Simulation summary

Pd-Pt compound PdPt₃ [Pm3̄m, cubic] / PBEsol (remark: doubtful: the average over energy may be far from the value at the Fermi level itself, and can even change the other way) / D(E) averaged from about 0.4 eV below to about 0.4 eV above EF: 1.485 states/eV per atom
tantalum titanium carbide TaTiC₂ [P4/mmm, tetragonal] / PBE (remark: doubtful) / D(E) averaged from about 0.4 eV below to about 0.4 eV above EF: 0.297 states/eV per atom
titanium niobium hydride TiNb₃H₈ [Pm3̄m, cubic] / LDA / D(E) averaged from about 0.4 eV below to about 0.4 eV above EF: 0.336 states/eV per atom
Mo₆SiGe [Pm3̄, cubic] / LDA / D(E) averaged from about 0.4 eV below to about 0.4 eV above EF: 0.485 states/eV per atom / isotropic shear modulus μ (Hill approximation): 136.2 GPa / isotropic Young's modulus in the Voigt–Reuss–Hill (VRH) scheme: 350.2 GPa / maximum zone-centre vibrational frequency of the computational cell: 327.1 cm-1 / mixing enthalpy with respect to Pm3̄n Mo₃Si and Pm3̄n Mo₃Ge: 1.361 meV per atom / ν (Hill average): 0.285
K-Na compound KNa [Pm3̄m, cubic] / r2SCAN / D(E) averaged from about 0.4 eV below to about 0.4 eV above EF: 0.559 states/eV per atom
CuRh3 [Pm-3m] / rSCAN (remark: doubtful) / D(E) averaged from about 0.4 eV below to about 0.4 eV above EF: 1.390 states/eV per atom
CoNiSi4 [P4/mmm] / LDA / D(E) averaged from about 0.4 eV below to about 0.4 eV above EF: 0.215 states/eV per atom
Mo-W compound Mo₃W [Fm3̄m, cubic] / LAK / D(E) averaged from about 0.4 eV below to about 0.4 eV above EF: 0.505 states/eV per atom / ΔH_mix from the Im3̄m end members Mo and W: -4.230 meV per atom
Rh-Pt compound Rh₃Pt [Pm3̄m, cubic] / LDA / D(E) averaged from about 0.4 eV below to about 0.4 eV above EF: 1.482 states/eV per atom
vanadium molybdenum boride V₂MoB₆ [R3̄m, rhombohedral] / revPBE / D(E) averaged from about 0.4 eV below to about 0.4 eV above EF: 0.437 states/eV per atom
fcc calcium metal [Fm3̄m, cubic] / r2SCAN / D(E) averaged from about 0.4 eV below to about 0.4 eV above EF: 1.037 states/eV per atom
khatyrkite (CuAl₂) / PW91 / D(E) averaged from about 0.4 eV below to about 0.4 eV above EF: 0.335 states/eV per atom